compound	space group	case	lab value	method	result
In3 Se4	-	atomically thin sheet	-	r2SCAN meta-GGA	lattice parameter a 4.009 Å; thickness between the outermost atoms 9.769 Å
trigonal Ge1 S7 Sb4	P-3m1, no. 164	-	-	r2SCAN+rVV10	lattice parameter a 3.873 Å; lattice parameter c 21.68 Å
monoclinic As1 F1 Hf1 O4	C2/m, no. 12	Se_{O} defect (site 1 of 3), substitution level 1/16	-	HSE06 hybrid DFT	lattice parameter a 8.707 Å; b lattice parameter 6.655 Å; lattice parameter c 6.843 Å; avg. dopant–NN distance 2.220 Å; ΔV_atom/V_atom 4.666 %
cubic Nb1 O1	Pm-3m, no. 221	-	a = 4.211 Å (X-ray diffraction), density 7.3 g/cm³ (X-ray)	r2SCAN meta-GGA	lattice parameter a 4.217 Å; calculated density 7.233 g/cm3; nearest-neighbor distance averaged over all atoms 2.109 Å; mean nearest-neighbour (NN) distance of oxygen for a coordination number of 4 2.109 Å
monoclinic Y1 Zn9 Zr2	C2/m, no. 12	-	-	r2SCAN meta-GGA	lattice parameter a 9.101 Å; b lattice parameter 5.250 Å; lattice parameter c 8.832 Å
ZnGa2GeO6	P-3m1	-	-	r2SCAN meta-GGA	lattice parameter a 3.017 Å; lattice parameter c 14.24 Å
triclinic As7 Ga1 In7 P1	P1, no. 1	-	-	r2SCAN meta-GGA	lattice parameter a 4.252 Å; b lattice parameter 7.375 Å; lattice parameter c 14.61 Å
tetragonal Cu2 Lu1 O2 Sc1 Se2	P4mm, no. 99	Sr_{Lu} defect, substitution level 1/4	-	r2SCAN meta-GGA	lattice parameter a 3.787 Å; lattice parameter c 8.816 Å; ⟨d⟩ from the doped site to its 4 NNs 2.457 Å; ΔV_atom/V_atom 3.450 %
TaW2Mo2	R-3m	V substituting for W, 1 in 14	-	r2SCAN meta-GGA	lattice parameter a 4.503 Å; lattice parameter c 13.73 Å; ⟨d⟩ from the doped site to its 8 NNs 2.732 Å; ΔV_atom/V_atom -0.451 %
monoclinic Bi1 Sb3 Se4 Te2	Cm, no. 8	Cl_{Se} defect (site 2 of 4), substitution level 1/12	-	rVV10	lattice parameter a 7.409 Å; b lattice parameter 4.298 Å; lattice parameter c 19.53 Å; ⟨d⟩ from the doped site to its 3 NNs 3.003 Å; ΔV_atom/V_atom 1.133 %
monoclinic Cr1 Te4 Ti2	C2/m, no. 12	-	-	DFT (PBEsol)	lattice parameter a 14.09 Å; b lattice parameter 3.754 Å; lattice parameter c 6.743 Å; calculated density 6.895 g/cm3; nearest-neighbor distance averaged over all atoms 2.697 Å; β (conventional cell) 117.3 degrees
tetragonal Ir1 Mg1 Zn2	I4/mmm, no. 139	Rh_{Ir} defect, substitution level 1/9	-	r2SCAN meta-GGA	lattice parameter a 3.800 Å; lattice parameter c 7.921 Å; ⟨d⟩ from the doped site to its 12 NNs 2.727 Å; ΔV_atom/V_atom -0.037 %
monoclinic Cd1 Mg1 O5 Zn3	Cm, no. 8	-	-	r2SCAN meta-GGA	lattice parameter a 10.93 Å; b lattice parameter 3.287 Å; lattice parameter c 8.092 Å
orthorhombic Cr1 Ir5	Cmmm, no. 65	Mo_{Cr} defect, substitution level 1/6	-	DFT (PBEsol)	lattice parameter a 3.800 Å; b lattice parameter 11.38 Å; lattice parameter c 3.810 Å; ⟨d⟩ from the doped site to its 12 NNs 2.685 Å; ΔV_atom/V_atom 0.729 %
monoclinic Br1 Cl1 Fr1 H1	Pm, no. 6	-	-	r2SCAN meta-GGA	lattice parameter a 5.650 Å; b lattice parameter 4.881 Å; lattice parameter c 5.804 Å
spinel Mg2VO4	-	Pt_{Mg} defect, substitution level 1/8	-	DFT (PBEsol)	lattice parameter a 8.400 Å; ΔV_atom/V_atom 2.482 %
tetragonal F3 K1 Li2	I4/mmm, no. 139	-	-	HSE06 hybrid DFT	lattice parameter a 3.780 Å; lattice parameter c 9.771 Å; calculated density 2.616 g/cm3; nearest-neighbor distance averaged over all atoms 2.042 Å; closest atom–atom distance 1.878 Å
Cl3 Cr1	-	atomically thin sheet	-	DFT (PBEsol)	lattice parameter a 5.920 Å; nearest-neighbor distance averaged over all atoms 2.324 Å; thickness between the outermost atoms 2.648 Å; mean nearest-neighbour (NN) distance of chromium for a coordination number of 6 2.324 Å
monoclinic C1 La1 Zn1	C2/m, no. 12	Al_{Zn} defect, substitution level 1/8	-	r2SCAN meta-GGA	lattice parameter a 7.758 Å; b lattice parameter 4.017 Å; lattice parameter c 8.154 Å; ⟨d⟩ from the doped site to its 3 NNs 2.472 Å; ΔV_atom/V_atom 0.759 %
MgAu14Al	P4/mmm	In substituting for Au (site 4 of 5), 1 in 28	-	r2SCAN meta-GGA	lattice parameter a 5.889 Å; lattice parameter c 8.032 Å; ⟨d⟩ from the doped site to its 12 NNs 2.916 Å; ΔV_atom/V_atom 0.905 %
tetragonal Cr1 Pt12 Ti3	P4/mmm, no. 123	Hf_{Ti} defect (site 2 of 2), substitution level 1/6	-	DFT (PBEsol)	lattice parameter a 3.904 Å; lattice parameter c 15.61 Å; ⟨d⟩ from the doped site to its 12 NNs 2.782 Å; ΔV_atom/V_atom 0.908 %
rhombohedral Au1 Sb1	R-3m, no. 166	Sn_{Sb} defect, substitution level 1/14	-	r2SCAN meta-GGA	lattice parameter a 4.116 Å; lattice parameter c 19.25 Å; ⟨d⟩ from the doped site to its 3 NNs 2.767 Å; ΔV_atom/V_atom 0.119 %
V5Rh4Pd	P4/mmm	Ti substituting for V (site 1 of 3), 10% Ti	-	r2SCAN meta-GGA	lattice parameter a 2.720 Å; lattice parameter c 18.43 Å; ⟨d⟩ from the doped site to its 12 NNs 2.691 Å; ΔV_atom/V_atom 0.944 %
monoclinic Mg2 Se1 Te3 Zn2	Pm, no. 6	Cl_{Se} defect, substitution level 1/4	-	r2SCAN meta-GGA	lattice parameter a 7.646 Å; b lattice parameter 4.450 Å; lattice parameter c 7.584 Å; ⟨d⟩ from the doped site to its 4 NNs 3.026 Å; ΔV_atom/V_atom 2.948 %
tetragonal In6 La1 Rh4	I-42m, no. 121	-	-	r2SCAN meta-GGA	lattice parameter a 6.926 Å; lattice parameter c 9.941 Å; calculated density 8.632 g/cm3; nearest-neighbor distance averaged over all atoms 2.693 Å; closest atom–atom distance 2.633 Å
tetragonal Cd3 Mg2 Te5	I-4m2, no. 119	-	-	HSE06 hybrid DFT	lattice parameter a 4.618 Å; lattice parameter c 32.53 Å; calculated density 4.901 g/cm3; nearest-neighbor distance averaged over all atoms 2.816 Å; mean nearest-neighbour (NN) distance of cadmium for a coordination number of 4 2.841 Å
hexagonal Al5 Co2	P6_3/mmc, no. 194	Cu_{Al} defect (next to 6 Al and 6 Co), substitution level 1/20	-	DFT (PBEsol)	lattice parameter a 7.568 Å; lattice parameter c 7.545 Å; ⟨d⟩ from the doped site to its 12 NNs 2.527 Å; ΔV_atom/V_atom -0.755 %
Sc8CN3S3	R-3m	-	-	r2SCAN meta-GGA	lattice parameter a 6.708 Å; lattice parameter c 17.38 Å
monoclinic Nb1 Se2 Te2 Zr1	C2/m, no. 12	-	-	r2SCAN+D3(BJ)	lattice parameter a 6.461 Å; b lattice parameter 3.731 Å; lattice parameter c 12.98 Å; calculated density 6.337 g/cm3; nearest-neighbor distance averaged over all atoms 2.742 Å; mean nearest-neighbour (NN) distance of niobium for a coordination number of 6 2.805 Å
tetragonal As2 Cd1 Si1	P-4m2, no. 115	In_{Si} defect, substitution level 1/8	-	r2SCAN meta-GGA	lattice parameter a 3.979 Å; lattice parameter c 6.186 Å; ⟨d⟩ from the doped site to its 4 NNs 2.648 Å; ΔV_atom/V_atom 1.932 %
orthorhombic Al1 As1 Ga2 P2	Pmm2, no. 25	Si_{Al} defect (next to 2 As and 2 P), substitution level 1/4	-	r2SCAN meta-GGA	lattice parameter a 3.928 Å; b lattice parameter 3.895 Å; lattice parameter c 16.44 Å; ⟨d⟩ from the doped site to its 4 NNs 2.343 Å; ΔV_atom/V_atom -0.863 %
hexagonal Au3 Co2 Hf3	P-62m, no. 189	-	-	r2SCAN meta-GGA	lattice parameter a 6.969 Å; lattice parameter c 3.192 Å; calculated density 15.39 g/cm3; nearest-neighbor distance averaged over all atoms 2.668 Å; mean nearest-neighbour (NN) distance of gold for a coordination number of 12 2.941 Å